- RuAl [Pm-3m], interstitial P, most stable site, P next to 2 Al and 4 Ru: r²SCAN ħω_min of the three P normal modes (frozen host) 60 meV, P LVM energy (middle of 3 modes, fixed host) 60 meV, ħω_max of the three P modes (fixed host) 65 meV
- intermetallic Al3Sc [Pm-3m, cubic], P bound to the Al vacancy, P adjacent to 4 Sc and 8 Al: r²SCAN ħω_min of the three P normal modes (frozen host) 9 meV, P LVM energy (middle of 3 modes, fixed host) 24 meV, ħω_max of the three P modes (fixed host) 24 meV